First-principles data

a-SiO2 with a surface OH coverage of 4.1 per nm², reaction O-[C3H9Si]* + RuCpEt(CO)2 → O-Ru(C5H5)(CO)2* + [C3H9Si]Et (RuCpEt(CO)2 = dicarbonyl(cyclopentadienyl)(ethyl)ruthenium) at a full inhibitor layer of (dimethylamino)trimethylsilane (bound by SiMe3(NMe2) + H* → SiC3H9* + C2H7N; 2.8 per nm²), less one molecule per cell,, 1.45 nm² surface unit cell, gas-phase pressure of 10 Pa / transition-state theory on rev-vdW-DF2//r2SCAN+rVV10 (remark: not checked against measurements; from a constrained structure, not a true saddle; one patch of a glass that a learned potential made; the slab has a lower form; with estimated vibrations) / log10 of the forward rate constant from the adsorbed state (s⁻¹) at 250 °C -36.9
a-Si3N4 surface bearing 4.3 NH2 groups and 4.3 NH groups per nm², reaction N-H* + SiHCl3 → N-SiCl3* + H2, 1.16 nm² surface unit cell, gas-phase pressure of 10 Pa / transition-state theory on optB88-vdW//r2SCAN+rVV10 (remark: r2SCAN+rVV10 missed its lab check on sticking probabilities; includes a surface proton's move; its edge-sharing tetrahedra may be unusually reactive; one patch of a glass that a learned potential made; other bonds change too; the slab has a lower form; with estimated vibrations) / log10 of the forward rate constant from the adsorbed state (s⁻¹) at 250 °C 3.9
a-Al2O3 with a surface OH coverage of 7.2 per nm², reaction [C2H3O2]* + AlMe2(OiPr) → Me* + [C2H3O2]AlMe(OiPr)* (AlMe2(OiPr) = isopropoxodimethylaluminium) at a full inhibitor layer of acetic acid (bound by AcOH + OH* → C2H3O2* + H2O; 5.4 per nm²), less one molecule per cell,, 1.11 nm² surface unit cell, gas-phase pressure of 10 Pa / transition-state theory on rev-vdW-DF2//r2SCAN+rVV10 (remark: not checked against measurements; an unconfirmed saddle; one patch of a glass that a learned potential made; the reference layer relaxed to a lower form; the slab has a lower form; with estimated vibrations) / log10 of the forward rate constant from the adsorbed state (s⁻¹) at 250 °C -6.2
bare Ru(0001) surface, reaction [C2H3O2]* + Hf(NMe2)4 → NMe2* + [C2H3O2]Hf(NMe2)3* (Hf(NMe2)4 = tetrakis(dimethylamido)hafnium) at a full inhibitor layer of acetic acid (bound by AcOH → C2H3O2* + ½ H2; 7.6 per nm²), 1.57 nm² surface unit cell, gas-phase pressure of 10 Pa / transition-state theory on rev-vdW-DF2//r2SCAN+rVV10 (remark: not checked against measurements; from a constrained structure, not a true saddle; its electronic state is in doubt; with estimated vibrations) / log10 of the forward rate constant from the adsorbed state (s⁻¹) at 250 °C -40.7
a-HfO2 with a surface OH coverage of 6.7 per nm², reaction O-H* + HfCp2Me2 → O-Hf(C5H5)Me2* + CpH (HfCp2Me2 = bis(cyclopentadienyl)dimethylhafnium) at a full inhibitor layer of trimethoxy(propyl)silane (bound by Si(nPr)(OMe)3 + H* → SiC5H13O2* + CH4O; 2.5 per nm²), 1.19 nm² surface unit cell, gas-phase pressure of 10 Pa / transition-state theory on ωB97M-V//r2SCAN+rVV10 (remark: not checked against measurements; from a constrained structure, not a true saddle; one patch of a glass that a learned potential made; other bonds change too; with estimated vibrations) / log10 of the forward rate constant from the adsorbed state (s⁻¹) at 250 °C -27.2